r²SCAN gives Ar at the Σ13 (510)[001] symmetric tilt grain boundary in bcc Mo (substituting on the most compressed Mo site, one solute atom per 0.76 nm²) (remark: this method missed its lab check) an energy change on moving the solute from a substitutional site in bulk Mo to the segregation site of -0.46 eV.